Computed values

At the HISS level, the vacancy–gallium complex (Vac_{Si}–Ga_{Si}) in zinc blende Si0.5Ge0.5 (No. 216) (ordered compound, not a random alloy, M_tot(q = -1) = 0 μB, M_tot(q = -2) = 1 μB) (remark: the same atoms are lower as another defect; the spin is unsure; the pair isn't bound at some charges; this method missed its lab check) shows an ε(-/2-) − Ev of 0.84 eV and an Ec − ε(-/2-) of 0.51 eV. According to r²SCAN+rVV10, N2 on unpassivated, bare Rh(111) (molecular adsorption, coverage 1.01 nm⁻²) has an adsorption-induced deformation energy of the surface of 0.13 eV, an energy cost of distorting the adsorbate from its free geometry to its adsorbed geometry of 0.02 eV, an interaction energy between the distorted adsorbate and distorted surface of -0.90 eV, an E_ads,nl (nonlocal dispersion part of the adsorption energy) of -0.15 eV, a change in zero-point vibrational energy on adsorption of 0.06 eV and a highest harmonic wavenumber of the adsorbate of 2233 cm⁻¹. According to PBE0-D3(BJ)/SMD//B3LYP-D4, In–N oxidation by H2O2(aq) in InN modeled as the InCl2(H2O)-NH2 cluster (multistep oxidation in 1 M etchant with 3 extra explicit solvent waters) (remark: this method missed its lab check; no saddle was found, so a constrained structure stands in for it; includes the metal's uptake of water; the metal may hold too few waters) has an activation free energy from the separated reactants to the first transition state (In–O bond formation) at 25 °C of 44.8 kJ mol⁻¹. At the DFT (r2SCAN) level, the bcc Mo(110) / Si-terminated fluorite CoSi2(111) junction (written bottom/top, 12:7 surface unit cells matched, mismatch strain up to 1.7%, each crystal twisted by 24° from the previous one (close-packed rows)) (remark: an idealized interface) shows an electrons lost per unit area by the lower Mo (Bader analysis, negative if gained) of 2.2 e/nm² and an upper-CoSi2 net Bader charge per unit area of -2.2 e/nm². According to RPBE//rev-vdW-DF2, the decomposition CH3CH2CH2* → CH3CHCH2* + H* over Al-terminated γ-TiAl(110) (remark: not checked against measurements) has a reaction energy E_rxn, non-interacting separate adsorbates of 0.22 eV. According to PBEsol ΔSCF on HSE06 geometries, a Si atom (bonded to 3 O at 1.62 to 1.65 Å and 1 Si at 2.59 Å; 1.3 Å from the defect's centre; 1.2 Å into the amorphous SiO2 from the interface) at an O vacancy (charge 0; 0.7 Å into the amorphous SiO2 from the interface) in a stack of SiO2/Si0.75Ge0.25(001) stack with the Si0.75Ge0.25 coherently strained to silicon (remark: atoms' shifts narrowly missed their lab check; one small model of the interface; the alloy is an ordered stand-in; the frozen core made Si's shifts 12% too large in test molecules) has a Si 2p binding energy shift with respect to the same atom without the defect of -0.92 eV, a Si 2p initial-state shift referenced to the same atom without the defect of 0.01 eV and a Si 2p chemical shift due to final-state effects, relative to the same atom in the defect-free system of -0.93 eV. According to transition-state theory on rev-vdW-DF2//r²SCAN+rVV10, the reaction Si(nPr)(OMe)3 → Si(nPr)(OMe)2* + OMe* (Si(nPr)(OMe)3 = trimethoxy(propyl)silane) on Cu2O(100) slab with 5.6 bridge-bonded OH per nm² (native Cu oxide model) (1.43 nm² surface unit cell, gas-phase pressure of 10 Pa) (remark: this method missed its lab check on sticking probabilities; a lower path may exist; a product has no bond to the surface, and might desorb; the product can fall back, so it assumes a further step that takes 1 s; with estimated vibrations) has a common logarithm of the net per-site reaction rate in s⁻¹ at 150 °C, competition from other reactions ignored of -8.4, a common logarithm of the net per-site reaction rate in s⁻¹ at 250 °C, competition from other reactions ignored of -8.2, a common logarithm of the net per-site reaction rate in s⁻¹ at 350 °C, competition from other reactions ignored of -9.6 and a common logarithm of the net per-site reaction rate in s⁻¹ at 450 °C, competition from other reactions ignored of -10.7. At the r²SCAN+rVV10 level, the reaction NH2* → NH2(g) (desorption of a radical) at a surface Si atom on 4H-SiC (11-20) surface with the remaining sites H-covered (co-adsorbed H on an adjacent C, slab supercell with 1.07 nm² surface area per side) shows a length of the Si-N bond before it breaks of 1.73 Å. At the DFT (PBEsol) level, perovskite-structured CaTiO3 (Pm phase under (001) epitaxial strain of -2%) (remark: not checked against measurements) shows a ΔE_strain relative to the unstrained structure of 45.6 meV per formula unit and a mean in-plane stress σ∥ (tension positive) of -6.7 GPa. At the r²SCAN ΔSCF on r²SCAN+rVV10 geometries level, a surface Zr atom (bonded to 6 O, and to F of the adsorbate; 1.6 Å below the adsorbate-free surface's top heavy atom; one of 3 alike) beside reacted NF3 (split into NO (with O from the slab, with no bond to the surface) and 3 × F (on Zr)) on clean (-111)-oriented monoclinic ZrO2 surface (coverage 0.75 × 10¹⁴ cm⁻²) (remark: its lab check passed, but had no case like this; other products may be lower; less sure for a transition metal in a compound) shows a XPS chemical shift of Zr 3d5/2 from the substrate component of 0.22 eV, an initial-state Zr 3d5/2 chemical shift referenced to the substrate signal of 0.09 eV and a final-state component of the Zr 3d5/2 CLS (referenced to the substrate line) of 0.13 eV. According to rev-vdW-DF2//r²SCAN+rVV10, the reaction Mo(MeCp)(CO)2(NO) → O* + C8H7MoNO2* (Mo(MeCp)(CO)2(NO) = dicarbonyl(methylcyclopentadienyl)(nitrosyl)molybdenum) on bare Mo(110) (1.12 nm² cell) (remark: r2SCAN+rVV10 missed its lab check on barriers) has a transition-state energy referenced to the reactants at infinite separation of -6.15 eV. At the r²SCAN-D4//ωB97X-D3(BJ) level, gaseous AlF2Br (name: bromodifluoroaluminium) (remark: this method's mean absolute error is over its lab check's limit) shows an IE_v of 11.66 eV.